DFT results

Q: What does optB88-vdW on rev-vdW-DF2 geometries give for an ordered monolayer of the amine C12H27N (R-NH2 → RNH2*, R = dodecyl) on bare W(110) (4.04 molecules per nm², 2 per cell) (remark: not checked against measurements; noisy by about 0.05 eV)?
A: The Φ_bare is 5.07 eV.

Q: What does rev-vdW-DF2 give for an ordered monolayer of the thiol C6H6S (R-SH → RS* + ½ H2, R = phenyl) on Cu(111) (clean surface) (Γ = 5.21 molecules nm⁻², 2/cell) (remark: not checked against measurements)?
A: The Φ_bare is 5.08 eV.